DFT results

* CaBi3O6 (R-3, No. 148): r2SCAN+rVV10, from the optical spectrum Drude plasma frequency 2.74 eV
* Ti2NbSb (P4/mmm, No. 123), (110) facet: r²SCAN work function Φ 4.1 eV
* Mg2ZrSn (P4/nmm): r²SCAN theoretical density 4.66 g/cm³, energy above the convex hull of competing phases 222 meV per atom, cohesive energy E_c 3.20 eV/atom, N(E_F) 0.39 per eV per atom
* PbSe2 (R-3m, No. 166): r2SCAN+rVV10 atomic volume 26 Å³ per atom
* LiNiSbO4 (Imma, No. 74): r2SCAN+U net magnetic moment μ 0.0 μB per atom
* Sc2BiSe (P63/mmc, No. 194): r2SCAN+rVV10 intermediate principal plasma energy normalized to the largest 1, solar absorption efficiency of a flat surface 53 %, luminous transmittance in daylight (10 nm film) 32 %, plasmonic FOM (−Re ε/Im ε) at 633 nm 0.00, R(633 nm) 43 %, absolute reflectance anisotropy between polarizations at 633 nm 11 points
* BaLa2O4 (Cmce, No. 64): HSE theoretical energy band gap 3.8 eV
* BaSrCoN2 (C2/m, No. 12): Boltzmann equation in r2SCAN coherence fraction κ_C/(κ_P + κ_C) at 300 K from r2SCAN BTE calculations 4.68 %, r2SCAN average phonon linewidth-to-frequency ratio at 300 K 2.8 %